{"compound": "titanium hafnium carbide (TiHfC₂)", "space_group": "#160", "method": "rev-vdW-DF2", "remark": "without LO-TO splitting", "highest-frequency Γ mode without LO–TO splitting [cm-1]": 684}
{"compound": "ReO3-type tungsten trioxide", "method": "PBEsol", "remark": "without LO-TO splitting", "highest-frequency Γ mode without LO–TO splitting [cm-1]": 579}
{"compound": "zinc cadmium telluride (ZnCd₃Te₄)", "space_group": "#215", "method": "MACE-MPA-0 (machine-learned potential)", "remark": "without LO-TO splitting", "highest-frequency Γ mode without LO–TO splitting [cm-1]": 147}
{"compound": "YSc2InN4", "space_group": "I-4m2", "method": "PET-OMat-S (machine-learned potential)", "remark": "without LO-TO splitting", "highest-frequency Γ mode without LO–TO splitting [cm-1]": 495}
{"compound": "palladium nickel silicide (PdNi₃Si₄)", "space_group": "#6", "method": "GFN1-xTB (tight binding)", "remark": "doubtful: it relaxed to a cell whose proportions differ from the given one's by over 8%; without LO-TO splitting", "highest-frequency Γ mode without LO–TO splitting [cm-1]": 320}
{"compound": "HfZr", "space_group": "P-6m2", "system": "-1% biaxial strain in the (0001) plane", "method": "SevenNet-l3i5 (machine-learned potential)", "remark": "without LO-TO splitting", "highest-frequency Γ mode without LO–TO splitting [cm-1]": 91}
{"compound": "1T-HfSe2", "space_group": "P-3m1", "system": "-0.5% biaxial strain in the (0001) plane", "method": "r²SCAN+rVV10", "remark": "without LO-TO splitting", "highest-frequency Γ mode without LO–TO splitting [cm-1]": 224}
{"compound": "RbBiF4", "space_group": "R-3m", "method": "PBEsol", "remark": "without LO-TO splitting", "highest-frequency Γ mode without LO–TO splitting [cm-1]": 421}